According to LAK on r2SCAN geometries, a Zn atom (bonded to 5 O; 2.86 Å from the defect) at an O vacancy with one H 2.7 Å away (charge -1; as H on metal; the missing O was bonded to 1 In and 2 Zn; the metals nearest to the vacant site are Zn at 1.2 Å, Zn at 1.8 Å, In at 2.3 Å, Ga at 2.9 Å and Ga at 2.9 Å) in non-crystalline InGaZnO₄ (remark: such values missed their lab check; a learned potential made the glass; metals trap two of the electrons, and in HSE06 such forms are almost never as stable as charge +1) has a nuclear quadrupole coupling constant C_Q of ⁶⁷Zn of -14.3 MHz.
At the harmonic transition-state theory on RPBE//rev-vdW-DF2 level, the elementary step Al(N(CH₃)₂)(C5H5)* -> Al(N(CH₃)₂)* + C5H5* over Al-terminated NiAl(100) (remark: an adsorbate's ring lies on the surface, and has nearly left its metal; the saddle is mainly another motion than the bond's breaking) shows a log10(k_f/s⁻¹) at 200 °C of 4.9, a log10(k_f/s⁻¹) at 300 °C of 6.6 and a log10(k_f/s⁻¹) at 400 °C of 7.7.
At the level of a mean-field microkinetic model on r2SCAN+rVV10//rev-vdW-DF2 (worse than guessing on published processes), thermal ALD of TiSi on Si-terminated TiSi(210) (axes b < c < a) from Ti(N(CH3)2)3Cp, then Si2H6 (doses: 10 Pa for 2 s then 100 Pa for 10 s, with 5 s purges) (remark: this model missed its lab check; the model has no sink for the precursor's carbon, so any that stays limits growth; no growth of TiSi, with solid SiC favoured; that may be false, as this functional puts deposition too far uphill) shows a net per-cycle Si growth at 100 °C of 0.00 atoms/nm², a net per-cycle Ti growth at 100 °C of 0.00 atoms/nm², a net per-cycle Si growth at 300 °C of 0.00 atoms/nm², a net per-cycle Ti growth at 300 °C of 0.00 atoms/nm², a net per-cycle Si growth at 400 °C of 0.00 atoms/nm² and a net per-cycle Ti growth at 400 °C of 0.00 atoms/nm².
According to r²SCAN, an O atom (bonded to 3 Ga; 3.37 Å from the defect) at interstitial H (charge +1; as a hydroxyl; nearest metals Ga at 2.3 Å, Zn at 2.5 Å, Ga at 2.7 Å, In at 2.7 Å and Ga at 3.0 Å) in non-crystalline In–Ga–Zn oxide with [In]:[Ga]:[Zn] = 3:2:1 (remark: such values missed their lab check; a learned potential made the glass) has a ¹⁷O quadrupole coupling C_Q (eQV_zz/h) of 5.79 MHz and a quadrupolar asymmetry of 0.44.
At the PBE0-D3(BJ)/SMD//B3LYP-D4 with no outer waters level, [TiO(H₂O)₅]²⁺(aq) + C₆H₅NO₂(aq) ⇌ [TiO(C₆H₅NO₂)(H₂O)₄]²⁺(aq) + H₂O (ligand, in any protonation state: picolinate) (remark: not checked against measurements, and ωB97M-V/SMD's mean absolute error on binding constants is 9.3 log units) shows a logarithm of the equilibrium constant (log_10 K) at 25 °C of 4.7.
According to HSE06 (partly with r2SCAN force constants) + T-matrix and Boltzmann transport, an interstitial Fe atom (Feᵢ) in zinc-blende BAs (defect charge +1, spin moment 3 μ_B, concentration 1·10²⁰ cm⁻³, neglecting scattering by free electrons and holes) (remark: the same calculation in r2SCAN missed its lab check on dopants that give free carriers; leaves out scattering by the defect's spin or reorientation; rough, as its electronic state depends on the k-points) has a κ_ph at 300 K for a 20 nm phonon-boundary scattering length of 17.0 W/(m·K), a κ_ph at 300 K for a 100 nm phonon-boundary scattering length of 39.4 W/(m·K) and a κ_ph at 300 K for a 1000 nm phonon-boundary scattering length of 72.4 W/(m·K).
At the HSE06-D3(BJ) level, the band of the symmetric Hf-Cl stretch of Cl bonded to Hf (one mode per cell) at the reacting site after the step O-H* + HfCl4 → O-HfCl3* + HCl on β-Si₃N₄(0001) surface terminated with 6.0 OH and 6.0 NH per nm² (A_cell = 1.5 nm²) (remark: such values missed their lab check in r2SCAN+rVV10; the product may have lower forms; less sure, as it couples to atoms that were held) shows an ω_harm of 374 cm⁻¹.
At the r2SCAN+rVV10 + harmonic transition-state theory on rescaled rev-vdW-DF2 geometries and vibrations level, inward diffusion of N at γ-TiAl(110) terminated by Al (indices of the four-atom cell, the most weakly bound atom of an adsorbed layer of 4.4 N atoms/nm² (3 per cell), with the others left on the surface, from its most stable site up to 2.15 Å deep to that 2.15 to 5 Å deep) (remark: not checked against measurements; the slab may have a lower magnetic state; the shallow and deep sites lie at nearly one depth) shows a lg(k/s⁻¹) at 200 °C of -10.4, a lg(k/s⁻¹) at 300 °C of -6.3 and a lg(k/s⁻¹) at 400 °C of -3.4.
At the r²SCAN level, a regular As-As bond with added NH near the interface of Al2O3 on As-terminated In0.5Ga0.5As(001) (distance from interface 1 1.2 Å, within In₀.₅Ga₀.₅As, upper (001) face ending in As and adjoining Al₂O₃) (remark: one site in one model; one charge is only metastable; a lower structure may be missing; the passivant doesn't stay bonded at the defect; includes a wider rearrangement of the stack; the same calculation in HSE06 missed its lab check) shows an ε(+2/+1) − E_VBM, In₀.₅Ga₀.₅As of -0.43 eV.
According to PBEsol, In at the coincidence interface of Rh(111) with O-terminated α-quartz SiO2(0001) (one solute atom per 0.81 nm², matched at 13:4 surface cells, rotated by 13.9°, SiO2 strained by -1.5% and -1.5%) (remark: not checked against measurements; an idealized interface, with no sites tried inside the SiO2) has an E_seg,min (from a bulk Rh substitutional site, negative if bound) of -1.11 eV.
At the r²SCAN level, an O atom (bonded to 1 In and 2 Ga; 3.67 Å from the defect) at an O vacancy holding one H (charge +1; as H on metal; the missing O was bonded to 1 In and 2 Ga; nearest metals Ga at 1.8 Å, In at 2.2 Å, Ga at 2.5 Å, Ga at 3.4 Å and Ga at 3.8 Å) in non-crystalline In–Ga–Zn oxide with [In]:[Ga]:[Zn] = 2:3:1 (remark: such values missed their lab check; a learned potential made the glass) shows a ¹⁷O quadrupole coupling C_Q (eQV_zz/h) of 4.05 MHz and a quadrupolar asymmetry of 0.33.
At the HSE06 on r2SCAN geometries level, a Zn atom (with a share of the trapped electrons; neighbours O at 1.94 and 1.98 Å; nearest metal Ga at 2.43 Å; 1.22 Å from the defect) at an O vacancy with one H 3.9 Å away (charge -1; as H on metal; the missing O was bonded to 2 Ga and 1 Zn; the metals nearest to the vacant site are Zn at 1.2 Å, Ga at 1.8 Å, Ga at 2.2 Å, Zn at 3.1 Å and Zn at 3.6 Å) in non-crystalline In–Ga–Zn oxide with [In]:[Ga]:[Zn] = 1:3:2 (remark: such values missed their lab check; a learned potential made the glass; metals trap two of the electrons, and in HSE06 such forms are almost never as stable as charge +1; includes a lasting rearrangement of the glass) shows a nuclear quadrupole coupling constant C_Q of ⁶⁷Zn of 45.9 MHz and a quadrupolar asymmetry of 0.27.
According to DD-RSH-CAM, a Si-for-O substitution (SiO) in corundum-type Ga₂O₃ (remark: the host's gap may be too wide) has a (+4/+2) level's depth below the conduction band minimum of 1.04 eV.
According to HSE06 on r2SCAN geometries, an O atom (bonded to 2 In and 2 Zn at 2.00 to 2.20 Å) in amorphous In-Ga-Zn oxide (In:Ga:Zn = 1:1:4) (defect-free, quenched sample 6) (remark: such values missed their lab check; a learned potential made the glass) has a ¹⁷O quadrupole coupling C_Q (eQV_zz/h) of 2.47 MHz.
At the PBEsol on HSE06 geometries level, Ga on Si's site next to Ti on Si's site in 4H-SiC (space group P63mc) (4H polytype, charge 0, spin 1/2, on the hexagonal site of Si and the quasi-cubic site of Si, about Cs symmetry, nucleus: Ti with 4 C at 1.97 to 2.01 Å, part of the defect, 3.7 Å from the atom with the most spin) (remark: probably depends on the cell's size) shows an atomic spin population (Voronoi partitioning) of 0.001 electrons.
According to rev-vdW-DF2 on r2SCAN+rVV10 geometries, the reaction Si-O + NH3 → Si-NH2 + H-O of one molecule with one Si-O bond in densified amorphous SiO2 (at one 1.64 Å bond picked for a low transition state, with the attacked Si bonded to 4 O, and the leaving O to 2 Si at an angle of 122° to the bond) (remark: not checked against measurements; the glass is a bond-switching model) has an initial-state energy (molecule next to the bond) referenced to the free gas and the bare glass of -0.33 eV.
At the ωB97M-V/C-PCM//B3LYP-D4 level, the transformation of HOCl plus GeH(OH)₂(SiH₃) into HCl plus GeH(OH)₂(OSiH₃) under aqueous conditions (undissociated species, c = 1 mol/L, pure H2O as implicit solvent only) (remark: checked against only a few measurements) shows a Gibbs free energy of reaction at 25 °C of -372.0 kJ/mol.
According to RPBE on r2SCAN geometries, one impact of a neutral 5 eV Cl atom on bare m-HfO₂(-111) surface (incidence along the surface normal, lateral distance 0.80 Å to the O atom 1.2 Å below the top and 1.59 Å to the Hf atom 1.2 Å below the top, slab temperature 0 K) (remark: not checked against measurements; one trajectory, not a mean) has a ΔE_final of the relaxed Cl-holding slab and everything that left it, at rest, relative to the untouched slab plus free Cl of -0.90 eV.
At the r2SCAN+rVV10 level, a free-standing (111) film of 6 cation layers cut from polar orthorhombic (Pca21) Hf0.5Zr0.5O2 (polar axis c, Hf and Zr in alternate planes, 1×2 cell, with 2 × (OH⁻ added on the positive face and H⁺ added on the negative face), doped with 2 Y for Hf and 1 O vacancy per 91 Å² cell, dopants in the outermost cation layer at the polarization's positive face) (remark: not checked against measurements; includes a lasting rearrangement of the host) shows a mean bond-vector displacement upon doping in cation plane 1, counted from the positive polarization face of 0.37 Å, a mean bond-vector displacement upon doping in cation plane 2, counted from the positive polarization face of 0.07 Å, a mean bond-vector displacement upon doping in cation plane 3, counted from the positive polarization face of 0.02 Å, a mean bond-vector displacement upon doping in cation plane 4, counted from the positive polarization face of 0.00 Å, a mean bond-vector displacement upon doping in cation plane 5, counted from the positive polarization face of 0.00 Å and a mean bond-vector displacement upon doping in cation plane 6, counted from the positive polarization face of 0.00 Å.
According to r2SCAN+rVV10, a slab of hexagonal wurtzite Al₀.₆₇Sc₀.₃₃N(0001) in contact on both sides with the (0001) surface of short-circuited ruthenium electrodes (8 cation planes thick, ordered alloy with zigzag chains of the rarer cation, hcp Ru strained to fit the film, abrupt single-domain model, with 2/3 N added for each outermost cation at its top interface, polarized toward the top interface) (remark: not checked against measurements; includes any change in the interface's reconstruction) has an energy relative to the stoichiometric interface (N₂ reference at 0 K, uncorrected) of -1.18 eV per N added.
At the HSE06 ΔSCF on r2SCAN+rVV10 geometries level, a C atom (bonded to 3 H and Al, and to Zr of the surface) of intact adsorbed AlMe2Cl on bare m-ZrO₂(-111) surface (surface concentration Γ = 0.75 nm⁻²) (remark: not checked against measurements) shows a ΔBE(C 1s) vs. C bonded to 3 H and Al in AlMe2Cl(g) of -1.31 eV.
According to HSE06, Ga vacancy (V_Ga) near the heterojunction of pseudomorphic In₀.₅Ga₀.₅As with InP(001) (depth 2.3 Å in In₀.₅Ga₀.₅As from interface 1, 4 As nearest neighbours) (remark: one site in one model; the defect moves or rebonds away from this site; this method missed its lab check) has an isotropic 115In hyperfine parameter at the most spin-polarized atom in charge state 0 of 3578.4 MHz.
At the r²SCAN level, a vanadium-for-Ti substitution in cubic TiN (space group Fm-3m, no. 225) (remark: not checked against measurements) shows a heat of solution of vanadium (references: bulk V and bulk Ti) of 1.31 eV.
According to r2SCAN+rVV10, cubic (B1) GaN with 18.8% Mg on the cation sublattice and 6.25% compensating vacancies on the N sublattice (fully relaxed Ga₃₉Mg₉N₄₅ supercell, one special quasi-random structure) has a volume/cation of 19.27 Å³.
According to ωB97M-V/SMD//B3LYP-D4 with no outer waters, the water-solvated [Ba(C₂O₄)(H₂O)₈] complex (tricapped trigonal prismatic, singlet, ligand bound by 1 carboxyl O; ligand, in any protonation state: oxalate) has a net IAO partial charge on the bound oxalate of -1.76 e and a charge of the most positive hydrogen atom in the intrinsic atomic orbital basis of 0.423 e.
According to HISS, O-deficient site (V_O) with added F close to the a-Al₂O₃/a-SiO₂ interface (1.7 Å deep in a-SiO₂, measured from interface 1) (remark: one site in one model; not checked against measurements) has a passivation energy with respect to molecular F₂ for E_F at midgap of amorphous Al₂O₃ (exothermic < 0) of -5.86 eV and a passivation reaction energy at the midgap Fermi level of amorphous Al₂O₃, HF consumed and 1/2 H₂ formed (negative if exothermic) of -2.82 eV.
According to r2SCAN+rVV10, a wurtzite-structured Ga₀.₆₇Sc₀.₃₃N(0001) thin film with tungsten-terminated WN(0001) top and bottom electrodes shorted together (8 cation planes thick, ordered alloy with zigzag chains of the rarer cation, NiAs-type WN strained to fit the film, single domain, planes counted from the interface that the polarization points away from) (remark: not checked against measurements; an interface reacted) has a DOS at the Fermi level in cation layer 1 of 0.11 per eV per cation, a DOS at the Fermi level in cation layer 2 of 0.018 per eV per cation, a DOS at the Fermi level in cation layer 3 of 0.0026 per eV per cation, a DOS at the Fermi level in cation layer 4 of 0.00047 per eV per cation, a DOS at the Fermi level in cation layer 5 of 0.00029 per eV per cation and a DOS at the Fermi level in cation layer 6 of 0.0022 per eV per cation.
At the ωB97M-V//ωB97X-D3(BJ) level, the metathesis reaction Ta(CH₃O)₅ + SiH₂Cl₂ → Ta(CH₃O)₄Cl + SiH₂ClOCH₃ in the gas phase shows an Eckart tunnelling factor κ at 100 °C for the highest TS of 1, an Eckart tunnelling factor κ at 200 °C for the highest TS of 1, an Eckart tunnelling factor κ at 300 °C for the highest TS of 1 and an Eckart tunnelling factor κ at 400 °C for the highest TS of 1.
At the r2SCAN+rVV10 level, the removal of one surface atom as ZrO2(g) on originally bare ZrN(100) in which 2.4 N per nm² were replaced by 2 O apiece (A = 0.84 nm² per surface cell) (remark: not checked against measurements; a rebuilt layer, which a real surface needn't reach; an upper bound) shows a removal energy of the most easily removed site found, with surface species providing any ligands of 7.06 eV.
According to r2SCAN+rVV10, the hexagonal MoSe₂ (0001) surface (space group P6₃/mmc, no. 194) (2H polytype, 26.2 Å thick slab, (1×1) relaxation, cleavage between atomic planes spaced 3.24 Å, Se outermost top and bottom) (remark: on a k-mesh that may miss the band edges) has a calculated slab band gap including surface states of 1.10 eV.
According to RPBE on r2SCAN+rVV10 geometries, a shorted capacitor of tetragonal (P4mm) BaTiO₃ (001) on SrO-ended SrRuO₃(001) and under Ir(001) (17 cation planes with TiO₂ terminal layers, cubic perovskite SrRuO₃ plus fcc Ir taking the film's in-plane lattice constant, abrupt single-domain, negative polarization bound charge at the top interface) (remark: not checked against measurements; sensitive to spin; a band edge is near the Fermi level in r2SCAN+rVV10, so carriers may spill into the film) has an out-of-plane electric field in the film (negative when opposite to the polarization) of -0.9 MV/cm.
At the r2SCAN + T-matrix and Boltzmann transport level, a S-for-Ge substitution (SGe) in zinc-blende GeSi (space group F-43m, no. 216) (ordered host, defect in charge state 0) (remark: this method missed its lab check; rough, as it's largely extrapolated to long waves; rough, as its electronic state depends on the k-points; the real, disordered material conducts heat much less well; rough, as a distortion around the defect is nearly unstable; sensitive to a small gap between the defect's levels) shows a 300 K lattice thermal conductivity at a defect density of 1E21 cm-3 of 6.06 W/(m·K).